Computed values

La4Pt (I4/m); r2SCAN meta-GGA (remark: doubtful: the average over energy may be far from the value at the Fermi level itself, and can even change the other way); near-Fermi-level density of states (DOS, window half-width ≈ 0.4 eV): 1.240 states/eV per atom